First-principles data

crystal & symmetry & method & result \\
\hline
Mg$_8$Ir$_4$B & Fd$\bar{3}$m & DFT (r2SCAN) & average QTAIM atomic volume of Mg 6.7 Å^3; average QTAIM atomic volume of Ir 41.1 Å^3; average QTAIM atomic volume of B 6.7 Å^3 \\
Ag$_6$AuF$_{12}$ & P$\bar{1}$ & DFT (r2SCAN) & average QTAIM atomic volume of Ag 18.0 Å^3; average QTAIM atomic volume of Au 16.8 Å^3; average QTAIM atomic volume of F 13.7 Å^3 \\
EuSn$_3$I$_8$ & R$\bar{3}$m & r²SCAN+rVV10 & average QTAIM atomic volume of Eu 21.7 Å^3; average QTAIM atomic volume of Sn 25.3 Å^3; average QTAIM atomic volume of I 49.4 Å^3 \\
Ba$_2$InGaS$_5$ & Cmc2$_1$ & r²SCAN+rVV10 & average QTAIM atomic volume of Ba 25.6 Å^3; average QTAIM atomic volume of In 15.8 Å^3; average QTAIM atomic volume of Ga 12.7 Å^3; average QTAIM atomic volume of S 29.5 Å^3 \\
Rb$_2$YPuSe$_4$ & P2/m & r²SCAN+rVV10 & average QTAIM atomic volume of Rb 28.4 Å^3; average QTAIM atomic volume of Y 15.6 Å^3; average QTAIM atomic volume of Pu 21.8 Å^3; average QTAIM atomic volume of Se 38.4 Å^3 \\
MnAlO$_4$ & I4$_1$md & r²SCAN+U & average QTAIM atomic volume of Mn 6.5 Å^3; average QTAIM atomic volume of Al 3.1 Å^3; average QTAIM atomic volume of O 11.3 Å^3 \\
Ba$_2$Ag$_4$Ga$_3$Ge & P$\bar{4}$m2 & DFT (r2SCAN) & average QTAIM atomic volume of Ba 26.6 Å^3; average QTAIM atomic volume of Ag 23.9 Å^3; average QTAIM atomic volume of Ga 20.8 Å^3; average QTAIM atomic volume of Ge 23.4 Å^3 \\
YAg2InO4 & P-3m1 & DFT (r2SCAN) & average QTAIM atomic volume of Ag 22.6 Å^3; average QTAIM atomic volume of Y 12.2 Å^3; average QTAIM atomic volume of In 12.4 Å^3; average QTAIM atomic volume of O 13.9 Å^3 \\